crystal	symmetry	system	theory	cubic forces at classical thermal displacements percent of harmonic	four phonon percent of heat carrying phonons scattering	tunnelling percent of conductivity
NaFePO4	Pnma	at 300 K	r2SCAN+U	14	11	15
Au1 Ho1 Sn1	F-43m, cubic	at T = 300 K	r²SCAN	16	7	1